First-principles data

nitrogen vacancy near the Al2O3/Al0.25Ga0.75N(0001) interface, 1.5 Å inside Al0.25Ga0.75N from interface 1, Al2O3/Al0.25Ga0.75N on the (0001) Ga face | TASK (remark: one site in one model; shallow levels aren't counted; the defect moves or rebonds away from this site; a lower state of another sort isn't counted) | stable charge with the Fermi level at the VBM of Al0.25Ga0.75N: 3 e | stable charge with the Fermi level at the CBM of Al0.25Ga0.75N: -1 e
Ga at the Si site near the Si3N4-on-Al0.25Ga0.75N polar-face interfaces, 0.8 Å into the amorphous Si3N4 from interface 2, the N face, (000-1), of Al0.25Ga0.75N against Si3N4, at a site bonded to 4 N | hybrid DFT (HSE06) (remark: one site in one model; shallow levels aren't counted) | stable charge with the Fermi level at the VBM of Al0.25Ga0.75N: 0.00 e | stable charge with the Fermi level at the CBM of Al0.25Ga0.75N: -1 e
O vacancy near the interface of SiO2 deposited on the polar faces of Al0.25Ga0.75N, within amorphous SiO2, 4.4 Å from interface 1 (Al0.25Ga0.75N (0001), metal face, against SiO2), 2 Si neighbours at the site | HISS (remark: one site in one model; shallow levels aren't counted; includes a wider rearrangement of the stack) | stable charge with the Fermi level at the VBM of Al0.25Ga0.75N: 2 e | stable charge with the Fermi level at the CBM of Al0.25Ga0.75N: 0.00 e